Calculated properties

formula & space group & method & remark & top optical phonon [cm-1] \\
\hline
Co3NiCu3 & Imm2 & EAM (force field) & without LO-TO splitting & 302 \\
Y$_4$RhNi & C2/c & PBEsol & without LO-TO splitting & 187 \\